Calculated properties

Compound & Case & Functional & Remark & Result \\
\hline
amorphous Ga-Zn oxide (Ga:Zn = 1:5) & O atom (bonded to 4 Zn; 3.97 Å from the defect) at interstitial H (charge -1; as a hydroxyl; nearest metals Zn at 2.3 Å, Zn at 2.5 Å, Zn at 2.8 Å, Zn at 3.0 Å and Zn at 3.4 Å) & LAK on r²SCAN geometries & such values missed their lab check; a learned potential made the glass; metals trap two of the electrons, and in HSE06 such forms are almost never as stable as charge +1; includes a lasting rearrangement of the glass & quadrupole coupling C_Q of ¹⁷O 1.77 MHz \\
a-InGaZnO (In:Ga:Zn = 1:1:2) & O atom (bonded to 1 Ga and 3 Zn; 3.41 Å from the defect) at an O vacancy holding one H (charge -1; as H on metal; the missing O was bonded to 2 Ga and 1 Zn; nearest metals Ga at 1.5 Å, Ga at 1.7 Å, Zn at 2.1 Å, Zn at 3.2 Å and Zn at 3.4 Å) & LAK on r²SCAN geometries & such values missed their lab check; a learned potential made the glass; metals trap two of the electrons, and in HSE06 such forms are almost never as stable as charge +1 & quadrupole coupling C_Q of ¹⁷O -1.94 MHz \\
a-InGaZnO (In:Ga:Zn = 1:3:6) & O atom (bonded to 1 Ga and 3 Zn; 3.70 Å from the defect) at interstitial H (charge +1; as a hydroxyl; nearest metals Zn at 2.4 Å, Zn at 2.4 Å, Zn at 2.5 Å, Ga at 2.6 Å and Zn at 2.6 Å) & LAK on r²SCAN geometries & such values missed their lab check; a learned potential made the glass & quadrupole coupling C_Q of ¹⁷O -4.18 MHz \\
a-InGaZnO (In:Ga:Zn = 2:1:1) & O atom (bonded to 4 In; 2.72 Å from the defect) at an O vacancy holding one H (charge +1; as H on metal; the missing O was bonded to 3 In; nearest metals In at 1.9 Å, In at 2.1 Å, In at 2.3 Å, In at 3.1 Å and Ga at 3.3 Å) & LAK on r²SCAN geometries & such values missed their lab check; a learned potential made the glass; the sign means little, as η is near 1 & quadrupole coupling C_Q of ¹⁷O -3.15 MHz \\
amorphous In-Ga oxide (In:Ga = 1:5) & O atom (bonded to 3 Ga; 2.81 Å from the defect) at an O vacancy holding two H (charge +2; as one H on metal and a hydroxyl; the missing O was bonded to 3 Ga; nearest metals Ga at 1.9 Å, Ga at 1.9 Å, Ga at 3.1 Å, Ga at 3.8 Å and Ga at 3.9 Å) & HSE06 on r²SCAN geometries & such values missed their lab check; a learned potential made the glass & quadrupole coupling C_Q of ¹⁷O 6.27 MHz \\
non-crystalline Ga-Zn oxide of metal composition Ga:Zn = 1:1 & O atom (bonded to 2 Ga and 1 Zn at 1.83 to 1.98 Å), non-defective cell, melt-quench realization 4 & r²SCAN with semicore states & such values missed their lab check; a learned potential made the glass & quadrupole coupling C_Q of ¹⁷O 4.35 MHz \\
amorphous In-Ga-Zn oxide (In:Ga:Zn = 3:1:1) & O atom (bonded to 3 In and 1 Zn; 3.89 Å from the defect) at interstitial H (charge -1; as H on metal; nearest metals Zn at 1.7 Å, In at 1.8 Å, Zn at 2.8 Å, Ga at 3.1 Å and In at 3.2 Å) & LAK on r²SCAN geometries & such values missed their lab check; a learned potential made the glass; usually not the lowest form at this charge & quadrupole coupling C_Q of ¹⁷O -2.21 MHz \\
non-crystalline In-Zn oxide of metal composition In:Zn = 1:2 & O atom (bonded to 5 Zn; 3.61 Å from the defect) at interstitial H (charge +1; as a hydroxyl; nearest metals Zn at 2.4 Å, Zn at 2.5 Å, In at 2.7 Å, In at 2.7 Å and Zn at 3.0 Å) & HSE06 on r²SCAN geometries & such values missed their lab check; a learned potential made the glass & quadrupole coupling C_Q of ¹⁷O 3.05 MHz \\
amorphous In-Ga oxide (In:Ga = 3:1) & O atom (bonded to 3 In and 1 Ga; 2.57 Å from the defect) at an O vacancy holding two H (charge +2; as one H on metal and a hydroxyl; the missing O was bonded to 2 In and 2 Ga; nearest metals Ga at 1.8 Å, In at 2.4 Å, Ga at 2.4 Å, In at 2.4 Å and Ga at 3.4 Å) & HSE06 on r²SCAN geometries & such values missed their lab check; a learned potential made the glass & quadrupole coupling C_Q of ¹⁷O -4.18 MHz \\
non-crystalline In-Ga oxide of metal composition In:Ga = 2:1 & O atom (bonded to 2 In and 1 Ga; 2.59 Å from the defect) at an O vacancy holding one H (charge +1; as H on metal; the missing O was bonded to 2 In and 1 Ga; nearest metals Ga at 1.9 Å, In at 2.1 Å, In at 2.4 Å, Ga at 3.0 Å and In at 3.1 Å) & LAK on r²SCAN geometries & such values missed their lab check; a learned potential made the glass & quadrupole coupling C_Q of ¹⁷O 2.70 MHz \\
non-crystalline In-Zn oxide of metal composition In:Zn = 5:1 & O atom (bonded to 4 In; 3.49 Å from the defect) at an O vacancy holding one H (charge +1; as H on metal; the missing O was bonded to 3 In and 1 Zn; nearest metals In at 2.1 Å, In at 2.2 Å, In at 2.6 Å, Zn at 3.3 Å and In at 3.4 Å) & r2SCAN & such values missed their lab check; a learned potential made the glass & quadrupole coupling C_Q of ¹⁷O 1.71 MHz; field-gradient asymmetry η 0.23 \\
non-crystalline In-Ga oxide of metal composition In:Ga = 1:1 & O atom (neighbours Ga at 1.96 Å (which has 4 O), Ga at 2.00 Å (4 O), In at 2.15 Å (5 O), In at 2.23 Å (6 O); 2.98 Å from the defect) at an O vacancy (charge +2; the missing O was bonded to 1 In and 2 Ga; nearest metals In at 2.2 Å, Ga at 2.4 Å, Ga at 2.8 Å, In at 2.9 Å and In at 3.4 Å) & r2SCAN & such values missed their lab check; a learned potential made the glass; includes a lasting rearrangement of the glass & quadrupole coupling C_Q of ¹⁷O 1.71 MHz; field-gradient asymmetry η 0.48 \\